With HSE06 ΔSCF on r2SCAN+rVV10 geometries, we obtain for a C atom (in C10H10LaO3; bonded to H, 2 C and La; C-C 1.41 to 1.42 Å, C-La 2.83 Å; one of 5 alike) of the adsorbed product of the step O-La(C5H5)2* + O3 → O-La(C5H5)(C5H5O3)* (earlier: LaCp3 binds at O-H and loses Cp as CpH) on hydroxylated α-cristobalite SiO₂(101) (single silanols, 4.9 OH/nm²) (θ = 0.61 nm⁻²) (remark: its lab check passed, but had no case like this; the product may have lower forms) a C 1s BE (vs. E_vac of the adsorbate-free surface, one-point calibration to experiment) of 289.33 eV.

Calculations on a C atom (in CO; bonded to O, and to 3 Cu of the surface) of the adsorbed product of the step W(CO)6 → W(CO)5* + CO* on clean Cu(111) (θ = 1.14 nm⁻²) with r2SCAN ΔSCF on r2SCAN+rVV10 geometries (remark: its lab check passed, but had no case like this; the product may have lower forms) yield a C 1s core-level binding energy relative to E_F (calibrated against one experimental peak) of 285.61 eV.

Calculations on a C atom (bonded to 2 H and C, and to Zn of the surface) of intact adsorbed C2H4 on hydroxylated (0001) slab of wurtzite ZnO (bridging OH: 5.6 nm⁻²) (θ = 0.92 nm⁻²) with r2SCAN ΔSCF on r2SCAN+rVV10 geometries (remark: the slab has an unscreened polarization field; the slab's own field lowers the top's lines by roughly 0.2 eV against the substrate's; a bond of the surface opens) yield a C 1s BE (vs. E_vac of the adsorbate-free surface, one-point calibration to experiment) of 286.55 eV.

Calculations on a C atom (bonded to H and C, and to O of the surface) of intact adsorbed C2H2 on clean α-Al₂O₃(0001) slab (θ = 0.73 nm⁻²) with PBEsol ΔSCF on r2SCAN+rVV10 geometries yield a C 1s BE (vs. E_vac of the adsorbate-free surface, one-point calibration to experiment) of 290.67 eV.